First-principles data

r²SCAN on HSE06 geometries gives a titanium–oxygen divacancy in rutile (TiO2) (charge -1, spin 1/2, about C1 symmetry, nucleus: Ti with 6 O at 1.75 to 2.14 Å, 1.98 Å from the atom with the most spin) (remark: this charge is never the stable one) a quadrupole coupling eQVzz/h of ⁴⁷Ti of 24.2 MHz and a net spin on the atom (in its Voronoi cell) of -0.029 electrons.